Calculated properties

Task: estimate the DFT-PBEsol result for RbVN2 [Fd-3m].
Answer: Poisson's ratio νH in the Hill approximation 0.348, longitudinal wave velocity of the polycrystalline aggregate 6.394 km s⁻¹, polycrystalline transverse sound velocity 3.083 km s⁻¹ and Debye temperature from elastic wave velocities 398.0 K

Q: What does DFT (r2SCAN) give for HgZnSe2 [P63mc]?
A: The wavenumber of the lowest-lying optical phonon at the Brillouin zone centre (negative if imaginary) is 20.65 1/cm.